Cu₂SeCl₂ (C2/c); r²SCAN; V_zz(Cl) 13.2 ×10²¹ V/m²; η_Q(Cl) 0.98; abs(C_Q) for Cl 26.0 MHz; position of the highest-frequency peak in the chlorine NQR spectrum 15.0 MHz
ordered Hf₃In₀.₈Al₀.₂ (P4/mmm); r²SCAN; V_zz(Al) -0.34 ×10²¹ V/m²; η_Q(Al) 0.00; abs(C_Q) for Al 1.21 MHz; position of the highest-frequency peak in the aluminum NQR spectrum 0.364 MHz
Zn₉Rh₂Sr₃ (Immm); r²SCAN; V_zz(Rh) -1.97 ×10²¹ V/m²; η_Q(Rh) 0.30
Ir₆Hf₅Sc (Immm); r²SCAN; V_zz(Sc) -1.63 ×10²¹ V/m²; η_Q(Sc) 0.44; abs(C_Q) for Sc 8.65 MHz; position of the highest-frequency peak in the scandium NQR spectrum 1.82 MHz
CuPd₉Sc₂ (P4/mmm); r²SCAN; V_zz(Sc) -0.28 ×10²¹ V/m²; η_Q(Sc) 0.00; abs(C_Q) for Sc 1.49 MHz; position of the highest-frequency peak in the scandium NQR spectrum 0.319 MHz; V_zz(Cu) -0.46 ×10²¹ V/m²; η_Q(Cu) 0.00
RhTl₂KCl₆ (P2₁/c); r2SCAN+rVV10; V_zz(K) 1.00 ×10²¹ V/m²; η_Q(K) 0.51; abs(C_Q) for K 1.46 MHz; position of the highest-frequency peak in the potassium NQR spectrum 0.760 MHz; V_zz(Tl) -3.18 ×10²¹ V/m²; η_Q(Tl) 0.21
PdSe (P4₂/m); r²SCAN; V_zz(Se) -9.09 ×10²¹ V/m²; η_Q(Se) 0.41
SnInIrSr (R3m); r²SCAN; V_zz(Sr) -5.37 ×10²¹ V/m²; η_Q(Sr) 0.00; abs(C_Q) for Sr 39.6 MHz; position of the highest-frequency peak in the strontium NQR spectrum 6.60 MHz; V_zz(In) 9.73 ×10²¹ V/m²; η_Q(In) 0.00
WBiO₄F (C2/m); r²SCAN; V_zz(Bi) -14.9 ×10²¹ V/m²; η_Q(Bi) 0.18; abs(C_Q) for Bi 152 MHz; position of the highest-frequency peak in the bismuth NQR spectrum 25.2 MHz; V_zz(W) -7.56 ×10²¹ V/m²; η_Q(W) 0.99
SnRbSbSe₃ (P2₁/m); r2SCAN+rVV10; V_zz(Sb) -3.88 ×10²¹ V/m²; η_Q(Sb) 0.08; abs(C_Q) for Sb 50.9 MHz; position of the highest-frequency peak in the antimony NQR spectrum 15.3 MHz
PdSiP (C2/m); r²SCAN; V_zz(Si) -4.02 ×10²¹ V/m²; η_Q(Si) 0.66; V_zz(P) -2.95 ×10²¹ V/m²; η_Q(P) 0.86
CuYBaSeS₂ (Cmcm); r²SCAN; V_zz(Ba) 3.22 ×10²¹ V/m²; η_Q(Ba) 0.44; abs(C_Q) for Ba 18.4 MHz; position of the highest-frequency peak in the barium NQR spectrum 9.48 MHz; V_zz(Y) -1.78 ×10²¹ V/m²; η_Q(Y) 0.15
AlZn₃La (Cmme); r²SCAN; V_zz(La) 6.22 ×10²¹ V/m²; η_Q(La) 0.02; abs(C_Q) for La 31.0 MHz; position of the highest-frequency peak in the lanthanum NQR spectrum 6.63 MHz; V_zz(Al) -1.94 ×10²¹ V/m²; η_Q(Al) 0.02
Re₄YB₄ (P4₂/nmc); r²SCAN; V_zz(Y) -3.70 ×10²¹ V/m²; η_Q(Y) 0.00; V_zz(Re) -16.5 ×10²¹ V/m²; η_Q(Re) 0.57; abs(C_Q) for Re 775 MHz; position of the highest-frequency peak in the rhenium NQR spectrum 220 MHz
RhMnTa₂ (P4/mmm); r²SCAN; V_zz(Ta) 3.10 ×10²¹ V/m²; η_Q(Ta) 0.00; abs(C_Q) for Ta 238 MHz; position of the highest-frequency peak in the tantalum NQR spectrum 50.9 MHz; V_zz(Mn) -1.77 ×10²¹ V/m²; η_Q(Mn) 0.00
InScMgTe₃ (Cmcm); r2SCAN+rVV10; V_zz(Mg) -0.87 ×10²¹ V/m²; η_Q(Mg) 0.39; abs(C_Q) for Mg 4.17 MHz; position of the highest-frequency peak in the magnesium NQR spectrum 1.22 MHz; V_zz(Sc) 2.02 ×10²¹ V/m²; η_Q(Sc) 0.07
Ni₃Sc₂Ge (R-3m); r²SCAN; V_zz(Sc) -0.66 ×10²¹ V/m²; η_Q(Sc) 0.00; abs(C_Q) for Sc 3.51 MHz; position of the highest-frequency peak in the scandium NQR spectrum 0.752 MHz; V_zz(Ni) -1.71 ×10²¹ V/m²; η_Q(Ni) 0.66
NpPr₃Cs₃S₈ (R-3m); r2SCAN+rVV10; V_zz(Cs) -13.4 ×10²¹ V/m²; η_Q(Cs) 0.35; abs(C_Q) for Cs 1.11 MHz; position of the highest-frequency peak in the cesium NQR spectrum 0.235 MHz
Rh₄Ca₃Sb₄ (Immm); r²SCAN; V_zz(Rh) -2.72 ×10²¹ V/m²; η_Q(Rh) 0.01
Pb2NiPdO6 (R3); r2SCAN+U; V_zz(Ni) 0.39 ×10²¹ V/m²; η_Q(Ni) 0.12; abs(C_Q) for Ni 1.53 MHz; position of the highest-frequency peak in the nickel NQR spectrum 0.769 MHz
Ni₂La₄N (C2/m); r²SCAN; V_zz(Ni) -5.95 ×10²¹ V/m²; η_Q(Ni) 0.98; abs(C_Q) for Ni 23.3 MHz; position of the highest-frequency peak in the nickel NQR spectrum 13.4 MHz; V_zz(N) -0.36 ×10²¹ V/m²; η_Q(N) 0.71
ScTlRb₂F₆ (R-3); r²SCAN; V_zz(Sc) 0.037 ×10²¹ V/m²; η_Q(Sc) 0.00; abs(C_Q) for Sc 0.199 MHz; position of the highest-frequency peak in the scandium NQR spectrum 0.043 MHz; V_zz(F) 2.42 ×10²¹ V/m²; η_Q(F) 0.20
Zr3PdAl3Ge2 (P-62m); r²SCAN; V_zz(Ge) -6.46 ×10²¹ V/m²; η_Q(Ge) 0.00; abs(C_Q) for Ge 30.6 MHz; position of the highest-frequency peak in the germanium NQR spectrum 5.10 MHz
AlAu₄Ca (Cmcm); r²SCAN; V_zz(Ca) -1.21 ×10²¹ V/m²; η_Q(Ca) 0.74; abs(C_Q) for Ca 1.19 MHz; position of the highest-frequency peak in the calcium NQR spectrum 0.240 MHz; V_zz(Al) 1.84 ×10²¹ V/m²; η_Q(Al) 0.94